DFT results

SiMe3Cl adsorbed on amorphous HfO2 with 6.7 OH per nm², non-dissociative adsorption, θ = 0.84 nm⁻²
functional: r2SCAN+rVV10
remark: one small patch, and a learned potential made the glass
shortest bond from adsorbate Cl to surface Hf: 3.07 Å
largest change in Si-Cl bond length on adsorption: 0.040 Å